Crystal  Case  Method  Remark  Bader charge of the attacked P [e]  Bader charge of the leaving O [e]  Bader charge of the molecule's O [e]  Bader charge of the transferred H [e]
BPSG dielectric containing three boron and two phosphorus atoms per 14 silicon atoms (represented by Si<sub>28</sub>B<sub>6</sub>P<sub>4</sub>O<sub>75</sub>)  reaction P-O + H2O → P-OH + H-O of one molecule with one P-O bond, at one 1.58 Å bond picked for a low transition state, with the attacked P bonded to 4 O, and the leaving O to 1 P and 1 Si at an angle of 131° to the bond, in the product  r2SCAN+rVV10  the glass is a bond-switching model  3.77  -1.50  -1.42  0.69